r2SCAN predicts that the (210) facet of Mn$_3$Si [No. 223] has an E$_{surf}$ of 1.53 J m⁻². r2SCAN predicts that the (100) surface of PdGeO4 [I41md] has an E$_{surf}$ of 1.21 J m⁻². r2SCAN predicts that the (001) facet of YNdCa$_2$Li$_2$F$_{12}$ [No. 7] (remark: may be polar) has an E$_{surf}$ of 0.79 J m⁻². r2SCAN+rVV10 predicts that the (10$\bar{1}$) facet of TaOI$_2$Br [No. 12] has an E$_{surf}$ of 0.15 J m⁻². r2SCAN+rVV10 predicts that the (110) facet of MoFrO$_3$F [No. 100] has an E$_{surf}$ of 0.51 J m⁻². r2SCAN predicts that the (20$\bar{1}$) facet of In$_3$Na [No. 12] has an E$_{surf}$ of 0.47 J m⁻². r2SCAN gives the (100) surface of MnIrAl [P4/mmm] an E$_{surf}$ of 2.03 J m⁻². r2SCAN predicts that the (110) surface of Mo4O5 [I41/amd] has an E$_{surf}$ of 1.56 J m⁻². r2SCAN predicts that the (10$\bar{1}$0) facet of Li$_2$O [No. 194] (remark: perhaps lowered by a distortion) has an E$_{surf}$ of 1.97 J m⁻². r2SCAN gives the (101) surface of SrRuO3 [Pnma] an E$_{surf}$ of 1.33 J m⁻². r2SCAN predicts that the (111) facet of rock-salt FeH has an E$_{surf}$ of 1.42 J m⁻². r2SCAN predicts that the (100) facet of TaAg$_2$SbO$_6$ [No. 15] has an E$_{surf}$ of 0.67 J m⁻². r2SCAN+rVV10 gives the (0001) facet of Pb$_2$SbF [No. 166] an E$_{surf}$ of 0.35 J m⁻². r2SCAN+rVV10 gives the (0001) facet of SbAs [No. 166] an E$_{surf}$ of 0.28 J m⁻². PBEsol predicts that the (001) facet of Sn$_5$V$_{10}$Nb$_8$SbH$_2$ [No. 47] has an E$_{surf}$ of 1.66 J m⁻². r2SCAN predicts that the (210) surface of Fe2TiSb [Fm-3m] has an E$_{surf}$ of 1.66 J m⁻². r2SCAN predicts that the (30-31) surface of SrNiPd4 [P-6m2] has an E$_{surf}$ of 1.35 J m⁻². r2SCAN predicts that the (310) facet of TiPdO$_4$ [No. 109] has an E$_{surf}$ of 1.40 J m⁻². r2SCAN gives the (001) facet of TiHfLa$_3$LiO$_9$ [No. 2] an E$_{surf}$ of 1.23 J m⁻². r2SCAN+rVV10 predicts that the (011) facet of W$_3$Mg$_2$Na$_{12}$O$_{17}$ [No. 2] has an E$_{surf}$ of 0.82 J m⁻². r2SCAN+rVV10 predicts that the (010) facet of Al$_3$CuTe$_5$ [No. 1] (remark: may be polar) has an E$_{surf}$ of 0.61 J m⁻². r2SCAN gives the (110) surface of Zr3SiO8 [I-42m] an E$_{surf}$ of 1.48 J m⁻². r2SCAN+U gives the (10$\bar{1}$0) facet of MoFeF$_6$ [No. 164] an E$_{surf}$ of 0.41 J m⁻². r2SCAN gives the (101) facet of RuSr$_2$O$_5$ [No. 62] an E$_{surf}$ of 0.57 J m⁻². r2SCAN gives the (110) facet of NiCoLa$_{11}$Sb$_{10}$Te [No. 1] an E$_{surf}$ of 0.79 J m⁻². r2SCAN+rVV10 predicts that the (101) facet of AgK$_5$O$_2$S [No. 123] has an E$_{surf}$ of 0.37 J m⁻². r2SCAN+rVV10 predicts that the (100) facet of FeTe$_2$ [No. 205] has an E$_{surf}$ of 0.51 J m⁻². r2SCAN gives the (112) facet of PtRhCo$_6$ [No. 123] an E$_{surf}$ of 2.14 J m⁻². r2SCAN+rVV10 gives the (100) facet of GaFeMnTi [No. 216] an E$_{surf}$ of 2.15 J m⁻². r2SCAN gives the (111) facet of ScFr$_3$F$_6$ [No. 225] an E$_{surf}$ of 0.22 J m⁻². r2SCAN gives the (0001) facet of WV$_6$O$_{12}$ [No. 148] an E$_{surf}$ of 0.79 J m⁻². r2SCAN+rVV10 gives the (10$\bar{1}$0) facet of Sn$_2$GaSb [No. 156] an E$_{surf}$ of 0.64 J m⁻².